{"compound": "Ge₃Si", "space_group": "No. 160", "system": "+3.6% shear strain between [0001] and [11-20]", "method": "GFN1-xTB (tight binding)", "energy relative to the unstrained cell [meV/atom]": 3.181, "shear stress [GPa]": 1.194}
{"compound": "Mn₂ReCSn", "space_group": "No. 123", "system": "+1% biaxial strain in the (001) plane, other dimensions held", "method": "MACE-MPA-0 (machine-learned potential)", "energy relative to the unstrained cell [meV/atom]": 2.098, "mean in-plane stress, positive in tension [GPa]": 2.542}